Cd$_4$HgSSeTe$_3$ (Cm) was studied in r2SCAN, where its mean interatomic distance between cadmium and its 4 nearest neighbouring atoms equals 2.730 Å and its mean interatomic distance between mercury and its 4 nearest neighbouring atoms equals 2.821 Å. Within r2SCAN, Mg$_2$Zn$_3$CdO$_6$ (P1) is found to have a mean interatomic distance between cadmium and its 4 nearest neighbouring atoms of 2.175 Å. Cd2HgZnTe4 (Pm) was studied in r2SCAN, where its mean interatomic distance between cadmium and its 4 nearest neighbouring atoms equals 2.822 Å and its mean interatomic distance between mercury and its 4 nearest neighbouring atoms equals 2.840 Å. Within HSE06, Zn$_2$Cd$_4$Te$_5$Se (Cm) is found to have a mean interatomic distance between cadmium and its 4 nearest neighbouring atoms of 2.799 Å and a mean interatomic distance between zinc and its 4 nearest neighbouring atoms of 2.664 Å.